With HSE06 on r2SCAN geometries, we obtain for the O atom (of those within 4 Å) whose 1s level changes most at an O vacancy holding two H (charge 0) in a-In-Zn-O (cation ratio In:Zn = 1:5) (remark: such values missed their lab check; a learned potential made the glass) a 6-site mean of the magnitude of C_Q = eQV_zz/h for O-17 of 3.89 MHz, an unsigned ¹⁷O QCC (C_Q), min. over 6 sites of 2.41 MHz, a largest absolute ¹⁷O quadrupole coupling constant C_Q among 6 sites of 5.01 MHz and a 1σ scatter of absolute ¹⁷O C_Q values over 6 sites of 1.14 MHz.
With r2SCAN+rVV10, we obtain for rock-salt AlN co-doped with 6.25 at.% Mg and 2.08 at.% W (cation basis) (fully relaxed Al44Mg3WN48 supercell, one special quasi-random structure) an effective coordination number of N of 5.9 and a mean bond length around N of 2.027 angstrom.